First-principles data

PBEsol on HSE06 geometries run on orthorhombic hafnium oxide (Pca21, no. 29), F at the O position neighboring a vacancy on the O sublattice (FO–VO), charge 0, spin 1/2, on the O site with 3 Hf at a mean 2.10 Å and the O site with 4 Hf at a mean 2.18 Å, about C1 symmetry, nucleus: F with 3 Hf at 2.13 to 2.33 Å, part of the defect, 2.33 Å from the atom with the most spin (remark: the electron may be partly the host's own) finished: net spin on the atom (in its Voronoi cell) = 0.050 electrons
HSE06 ΔSCF on r²SCAN+rVV10 geometries run on chlorinated α-phase Al2O3(0001) bearing 5.1 terminal chlorine (Cl) and 5.1 bridging OH groups per nm², surface O atom (bonded to 3 Al, and to Ti of the adsorbate; 2.6 Å below the adsorbate-free surface's top heavy atom; one of 3 alike) beside the adsorbed product of the step O-H* + Ti(OiPr)4 → O-Ti(OiPr)3* + iPrOH, surface concentration Γ = 0.73 nm⁻² (remark: its lab check passed, but had no case like this; the product may have lower forms) finished: core-level O 1s binding energy (from the vacuum level of the adsorbate-free surface, calibrated to one measured line) = 538.38 eV, core-level O 1s binding-energy shift (relative to the substrate's own line) = 0.31 eV
r²SCAN ΔSCF on HSE06 geometries run on Al0.25Ga0.75N(0001)–Al2O3 interface structure, Al atom (bonded to 3 N at 1.80 to 1.82 Å; 2.4 Å from the defect's centre; 3.3 Å into the Al0.25Ga0.75N from the interface at the Ga face (0001) of Al0.25Ga0.75N) at an N vacancy (charge +3; 4.0 Å into the Al0.25Ga0.75N from the interface at the Ga face (0001) of Al0.25Ga0.75N) in a stack (remark: atoms' shifts narrowly missed their lab check; one small model of the interface; the glass has partly ordered; the frozen core made Al's shifts 12% off in test molecules) finished: core-level Al 2p binding-energy shift (relative to the mean line inside the Al0.25Ga0.75N without the defect) = 1.83 eV
rev-vdW-DF2 run on reaction Hf(CH3O)(MeCp)2(CH3)(NH2)* → Hf(CH3O)(MeCp)2(CH3)(NH)* + H* on Hf/N-terminated HfN(100) (remark: this method missed its lab check; DFT didn't follow the whole path) finished: activation barrier from the adsorbed reactant = 1.12 eV